When orthorhombic Ac$_3$CBi (space group Pnma) is calculated with r2SCAN meta-GGA, the volume per atom is 32 Å^3/atom.
When rhombohedral ThPt$_{12}$ (space group R$\bar{3}$m) is calculated with r2SCAN meta-GGA, the volume per atom is 17 Å^3/atom.
We ran r2SCAN meta-GGA on BaUSiO6 (space group P42/m) and found that its volume per atom is 17 Å^3/atom.
We ran DFT-LDA on tetragonal KCa$_2$Y$_2$ZrSb$_2$Te$_2$Cl (space group P4/nmm) and found that its volume per atom is 28 Å^3/atom.
We ran r²SCAN+D4 on triclinic GaSe$_2$ (space group P$\bar{1}$) and found that its volume per atom is 26 Å^3/atom.
We ran r2SCAN meta-GGA on monoclinic CuAlSi$_2$N$_4$ (space group Pc) and found that its volume per atom is 10 Å^3/atom.
We ran r²SCAN+rVV10 on monoclinic HgCd$_2$Te$_3$ (space group Cc) and found that its volume per atom is 35 Å^3/atom.
We ran HSE06 hybrid DFT on monoclinic Cu$_2$MgSiSe$_3$S (space group Cm) and found that its volume per atom is 21 Å^3/atom.